Computed values

Compound; Case; Functional; Remark; Result
bare Cu(111); "reaction [C6H6N]* + CoCp(CO)2 → C5H5* + [C6H6N]Co(CO)2 (CoCp(CO)2 = dicarbonyl(cyclopentadienyl)cobalt) at a full inhibitor layer of aniline (bound by aniline → C6H6N* + ½ H2; 5.4 per nm²), less one molecule per cell,, 1.48 nm² cell, gas at 10 Pa"; transition-state theory on r²SCAN+rVV10; "not checked against measurements; a higher saddle may lie on the way; a lower path may exist; an inhibitor lifts off the surface, over an unknown barrier; from a constrained structure, not a true saddle; with estimated vibrations"; "Arrhenius activation energy of the reaction from the adsorbed state at 250 °C 2.38 eV; log₁₀ of the Arrhenius prefactor for the surface reaction starting from the adsorbed state, in s⁻¹, at 250 °C 12.6; log10[k(250 °C)/s⁻¹] for the adsorbed precursor state reacting -10.4; log10 of the reactive uptake coefficient at 250 °C -24.3"
amorphous Si3N4 with 4.3×10¹⁴ cm⁻² NH2 and 4.3×10¹⁴ cm⁻² NH; reaction N-H* + Cu(dmap)2 → N-Cu(dmap)* + Hdmap (Cu(dmap)2 = bis(1-dimethylamino-2-propoxo)copper), A = 2.33 nm², P = 10 Pa; transition-state theory on optB88-vdW//r²SCAN+rVV10; "r2SCAN+rVV10 missed its lab check on sticking probabilities; its edge-sharing tetrahedra may be unusually reactive; one patch of a glass that a learned potential made; the slab has a lower form"; "Arrhenius activation energy of the reaction from the adsorbed state at 250 °C 0.67 eV; log10[k(250 °C)/s⁻¹] for the adsorbed precursor state reacting 5.3; base-10 logarithm of the reverse rate coefficient in s⁻¹ at 250 °C 10.9; log10 of the reactive uptake coefficient at 250 °C -1.5"
amorphous Al2O3 with 7.2 OH per nm²; "reaction C4H10O3P* + H2O → BuPO3H2 + OH* at a full inhibitor layer of butylphosphonic acid (bound by BuPO3H2 + OH* → PC4H10O3* + H2O; 5.4 per nm²), 1.11 nm² cell, gas at 10 Pa"; transition-state theory on rev-vdW-DF2//r²SCAN+rVV10; "r2SCAN+rVV10 missed its lab check on layers' densities and losses; an upper limit; one patch of a glass that a learned potential made; the reference surface relaxed to a lower form; the slab has a lower form"; "Arrhenius activation energy of the reaction from the adsorbed state at 250 °C 0.76 eV; log10[k(250 °C)/s⁻¹] for the adsorbed precursor state reacting 3.9; log10 of the reactive uptake coefficient at 250 °C -10.2"
amorphous SiO2 with 4.1 OH per nm²; "reaction O-H* + HfCl4 → O-HfCl3* + HCl at a full inhibitor layer of (tert-butyl)(dimethylamino)dimethylsilane (bound by SiMe2(tBu)(NMe2) + H* → SiC6H15* + C2H7N; 2.1 per nm²), 1.45 nm² cell, gas at 10 Pa"; transition-state theory on ωB97M-V//r²SCAN+rVV10; "not checked against measurements; one patch of a glass that a learned potential made; the slab has a lower form; with estimated vibrations"; "Arrhenius activation energy of the reaction from the adsorbed state at 250 °C 0.92 eV; log10[k(250 °C)/s⁻¹] for the adsorbed precursor state reacting 4.2; base-10 logarithm of the reverse rate coefficient in s⁻¹ at 250 °C 10.4; log10 of the reactive uptake coefficient at 250 °C -4.2"
bare TiN(100); "reaction [I]* + Ru(EtCp)2 → EtCp* + [I]Ru(EtCp)* (Ru(EtCp)2 = bis(ethylcyclopentadienyl)ruthenium) at a full inhibitor layer of iodoethane (bound by EtI → C2H5* + I*; 1.7 per nm²), less one molecule per cell,, 1.78 nm² cell, gas at 10 Pa"; transition-state theory on rev-vdW-DF2//r²SCAN+rVV10; "not checked against measurements; with estimated vibrations"; "Arrhenius activation energy of the reaction from the adsorbed state at 250 °C 1.85 eV; log10[k(250 °C)/s⁻¹] for the adsorbed precursor state reacting -4.4; base-10 logarithm of the reverse rate coefficient in s⁻¹ at 250 °C 5.8; log10(r_fwd / s⁻¹) per site at 250 °C, reverse reaction neglected -6.6"
clean (110) surface of molybdenum; "reaction MoF6 → MoF5* + F* at a full inhibitor layer of butanal (bound by butanal → C4H7O* + ½ H2; 5.9 per nm²), A = 1.54 nm², P = 10 Pa"; transition-state theory on optB88-vdW//r²SCAN+rVV10; "not checked against measurements; each molecule is taken to wait as the bound ion; from a constrained structure, not a true saddle; the adsorbed precursor is ionized, so this holds only at about one per cell; the inhibitors move aside, over an unknown barrier; the top may be a constrained point on the way into the layer; with estimated vibrations"; "Arrhenius activation energy of the reaction from the adsorbed state at 400 °C 1.38 eV; log10[k(400 °C)/s⁻¹] for the adsorbed precursor state reacting 1.9; log10(r_fwd / s⁻¹) per site at 400 °C, reverse reaction neglected 1.2"
clean (0001) surface of ruthenium; "reaction Hf(NMe2)4 → Hf(NMe2)3* + NMe2* (Hf(NMe2)4 = tetrakis(dimethylamido)hafnium) at a full inhibitor layer of butylsilane (bound by SiH3(nBu) → SiC4H10* + H2; 6.3 per nm²), A = 1.57 nm², P = 10 Pa"; transition-state theory on optB88-vdW//r²SCAN+rVV10; "not checked against measurements; a surface atom is drawn up, over an unknown barrier; from a constrained structure, not a true saddle; its electronic state is in doubt; the inhibitors move aside, over an unknown barrier; the reference layer relaxed to a lower form; with estimated vibrations"; "Arrhenius activation energy of the reaction from the adsorbed state at 250 °C 6.94 eV; log10[k(250 °C)/s⁻¹] for the adsorbed precursor state reacting -58.3; log10 of the reactive uptake coefficient at 250 °C -70.1"
bare amorphous HfO2; reaction Ru(dmbd)(CO)3 → Ru(dmbd)(CO)2* + CO (Ru(dmbd)(CO)3 = tricarbonyl(2,3-dimethylbutadiene)ruthenium), 1.19 nm² cell, gas at 10 Pa; transition-state theory on HSE06-D3(BJ)//r²SCAN+rVV10; "r2SCAN+rVV10 missed its lab check on sticking probabilities; a lower path may exist; one patch of a glass that a learned potential made"; "Arrhenius activation energy of the reaction from the adsorbed state at 250 °C 1.38 eV; log10[k(250 °C)/s⁻¹] for the adsorbed precursor state reacting -1.2; base-10 logarithm of the reverse rate coefficient in s⁻¹ at 250 °C 8.5; log10 of the reactive uptake coefficient at 250 °C -7.9"
amorphous WO3 with 4.1 OH per nm² (a model of tungsten's native oxide), carrying the product of O-H* + MoCp2H2 → O-MoH2(C5H5)* + CpH; reaction MoH2(C5H5)* + H2 → MoH3(C5H5)* + H* (with that H on an atom that held the fragment), A = 1.46 nm², P = 10 Pa; transition-state theory on optB88-vdW//r²SCAN+rVV10; "not checked against measurements; a higher saddle may lie on the way; an unconfirmed saddle; one patch of a glass that a learned potential made"; "Arrhenius activation energy of the reaction from the adsorbed state at 250 °C 0.90 eV; log10[k(250 °C)/s⁻¹] for the adsorbed precursor state reacting 2.1; log10(r_fwd / s⁻¹) per site at 250 °C, reverse reaction neglected -5.9"
model Ru native oxide: disordered RuO2 overlayer on Ru(0001), 3.8 OH per nm²; reaction AlMe2(OiPr) → AlMe(OiPr)* + Me* (AlMe2(OiPr) = isopropoxodimethylaluminium), A = 1.57 nm², P = 10 Pa; transition-state theory on rev-vdW-DF2//r²SCAN+rVV10; "this method missed its lab check on sticking probabilities; a higher saddle may lie on the way; a lower, reacted state exists; a structure isn't fully relaxed; its electronic state is in doubt; one patch of a glass that a learned potential made; the adsorbed molecule has a nearly broken bond; the reference surface relaxed to a lower form"; "Arrhenius activation energy of the reaction from the adsorbed state at 250 °C 0.11 eV; log10[k(250 °C)/s⁻¹] for the adsorbed precursor state reacting 11.9; log10(r_fwd / s⁻¹) per site at 250 °C, reverse reaction neglected 4.3"
clean NiAl (110) facet; "reaction HfCl4 → HfCl3* + Cl* at a full inhibitor layer of butanethiol (bound by BuSH → C4H9S* + ½ H2; 6.5 per nm²), less one molecule per cell,, A = 0.92 nm², P = 10 Pa"; transition-state theory on optB88-vdW//r²SCAN+rVV10; "not checked against measurements; the reference layer relaxed to a lower form; with estimated vibrations"; "Arrhenius activation energy of the reaction from the adsorbed state at 250 °C 1.70 eV; log10[k(250 °C)/s⁻¹] for the adsorbed precursor state reacting -3.9; base-10 logarithm of the reverse rate coefficient in s⁻¹ at 250 °C 0.4; log10(r_fwd / s⁻¹) per site at 250 °C, reverse reaction neglected -12.1"
clean (110) surface of tungsten; "reaction SiH3(NSi2H6) → SiH2(NSi2H6)* + H* at a full inhibitor layer of butanethiol (bound by BuSH → C4H9S* + ½ H2; 6.1 per nm²), less one molecule per cell,, A = 1.48 nm², P = 10 Pa"; transition-state theory on r²SCAN+rVV10; "not checked against measurements; from a constrained structure, not a true saddle; other bonds change too; the reference layer relaxed to a lower form; the top may be a constrained point on the way into the layer; with estimated vibrations"; "Arrhenius activation energy of the reaction from the adsorbed state at 250 °C 0.41 eV; log₁₀ of the Arrhenius prefactor for the surface reaction starting from the adsorbed state, in s⁻¹, at 250 °C 12.1; log10[k(250 °C)/s⁻¹] for the adsorbed precursor state reacting 8.1; base-10 logarithm of the reverse rate coefficient in s⁻¹ at 250 °C -5.3; log10 of the reactive uptake coefficient at 250 °C -5.2"
bare CoSi2(111), ending in a Si-Co-Si trilayer; "reaction [C6H5N]H* + Hf(NMe2)4 → [C6H5N]Hf(NMe2)3* + HNMe2 (Hf(NMe2)4 = tetrakis(dimethylamido)hafnium) at a full inhibitor layer of aniline (bound by aniline → C6H6N* + H*; 3.6 per nm²), less one molecule per cell,, 1.10 nm² cell, gas at 10 Pa"; transition-state theory on r²SCAN+rVV10; "not checked against measurements; an unconfirmed saddle; the true top may be higher; with estimated vibrations"; "Arrhenius activation energy of the reaction from the adsorbed state at 250 °C 0.52 eV; log₁₀ of the Arrhenius prefactor for the surface reaction starting from the adsorbed state, in s⁻¹, at 250 °C 7.4; log10[k(250 °C)/s⁻¹] for the adsorbed precursor state reacting 2.4; log10 of the reactive uptake coefficient at 250 °C -8.6"
amorphous MoO3 with 4.1 OH per nm² (a model of molybdenum's native oxide); "reaction O-H* + Ru(EtCp)2 → O-Ru(EtCp)* + EtCpH (Ru(EtCp)2 = bis(ethylcyclopentadienyl)ruthenium) at a full inhibitor layer of aniline (bound by aniline + OH* → C6H6N* + H2O; 2.7 per nm²), less one molecule per cell,, 1.46 nm² cell, gas at 10 Pa"; transition-state theory on HSE06-D3(BJ)//r²SCAN+rVV10; "not checked against measurements; an unconfirmed saddle; one patch of a glass that a learned potential made; with estimated vibrations"; "Arrhenius activation energy of the reaction from the adsorbed state at 250 °C 0.63 eV; log10[k(250 °C)/s⁻¹] for the adsorbed precursor state reacting 6.9; log10 of the reactive uptake coefficient at 250 °C -13.8"
native oxide of Co metal (wurtzite CoO(0001) model, 5.7 bridging OH groups per nm²); "reaction Ru(tmm)(CO)3 → C7H5O3Ru* + H* (by C-H scission, and then H2O leaves to the gas; Ru(tmm)(CO)3 = tricarbonyl(trimethylenemethane)ruthenium) at a full inhibitor layer of (dimethylamino)trimethylsilane (bound by SiMe3(NMe2) + H* → SiC3H9* + C2H7N; 2.8 per nm²), A = 1.40 nm², P = 10 Pa"; transition-state theory on r²SCAN+rVV10; "not checked against measurements; an unconfirmed saddle; with estimated vibrations"; "Arrhenius activation energy of the reaction from the adsorbed state at 250 °C 2.87 eV; log₁₀ of the Arrhenius prefactor for the surface reaction starting from the adsorbed state, in s⁻¹, at 250 °C 12.9; log10[k(250 °C)/s⁻¹] for the adsorbed precursor state reacting -14.7; base-10 logarithm of the reverse rate coefficient in s⁻¹ at 250 °C 10.7; log10 of the reactive uptake coefficient at 250 °C -34.3"
Si0.5Ge0.5(100), with OH on each dimer's Si and H on its Ge, on alternate sides of the row; "reaction O-H* + HfCl4 → O-HfCl3* + HCl at a full inhibitor layer of (dimethylamino)trimethylsilane (bound by SiMe3(NMe2) + H* → SiC3H9* + C2H7N; 3.3 per nm²), less one molecule per cell,, 1.22 nm² cell, gas at 10 Pa"; transition-state theory on rev-vdW-DF2//r²SCAN+rVV10; "not checked against measurements; one random arrangement of the alloy; with estimated vibrations"; "Arrhenius activation energy of the reaction from the adsorbed state at 250 °C 0.73 eV; log10[k(250 °C)/s⁻¹] for the adsorbed precursor state reacting 6.1; base-10 logarithm of the reverse rate coefficient in s⁻¹ at 250 °C 11.3; log10 of the reactive uptake coefficient at 250 °C -3.3"
La2O3(0001) (hexagonal, hydroxylated, 10.0 OH/nm²); "reaction [C6H6N]* + MoO2Cl2 → Cl* + [C6H6N]MoO2Cl at a full inhibitor layer of aniline (bound by aniline + OH* → C6H6N* + H2O; 3.3 per nm²), A = 1.20 nm², P = 10 Pa"; transition-state theory on HSE06-D3(BJ)//r²SCAN+rVV10; "not checked against measurements; from a constrained structure, not a true saddle; the constraint may raise the top; the slab has a lower form; the surface has many forms, and lower ones may exist; with estimated vibrations"; "Arrhenius activation energy of the reaction from the adsorbed state at 400 °C 0.37 eV; log10[k(400 °C)/s⁻¹] for the adsorbed precursor state reacting 8.5; log10 of the reactive uptake coefficient at 400 °C -2.3"
clean (111) surface of iridium; "reaction RuCp2 → C10H9Ru* + H* (by C-H scission; RuCp2 = bis(cyclopentadienyl)ruthenium), A = 1.02 nm², P = 10 Pa"; transition-state theory on r²SCAN+rVV10; "this method missed its lab check on sticking probabilities; a higher saddle may lie on the way; crowded by its periodic images; the adsorbed molecule has a nearly broken bond"; "Arrhenius activation energy of the reaction from the adsorbed state at 250 °C 1.18 eV; log₁₀ of the Arrhenius prefactor for the surface reaction starting from the adsorbed state, in s⁻¹, at 250 °C 13.2; log10[k(250 °C)/s⁻¹] for the adsorbed precursor state reacting 1.8"